formula	case	functional	remark	most stable defect charge state with the Fermi energy at the amorphous InGa3Zn2O8 valence-band edge [e]	stable charge q with the Fermi energy at the amorphous InGa3Zn2O8 conduction-band edge [e]
Zn_Hf defect near the interface between amorphous HfO2 and the amorphous InGa3Zn2O8 beneath it	2.5 Å into the amorphous HfO2 from interface 2, at a site bonded to 6 O	HSE06	one site in one model; shallow levels aren't counted; includes a wider rearrangement of the stack	3	-2
nitrogen substituting for oxygen together with added hydrogen near the amorphous Al2O3/amorphous InGa3Zn2O8 interface	6.3 Å into the amorphous InGa3Zn2O8 from interface 1	HISS	one site in one model; shallow levels aren't counted; the passivant doesn't stay bonded at the defect; includes a wider rearrangement of the stack; a more oxidized form may be more stable	6	0.00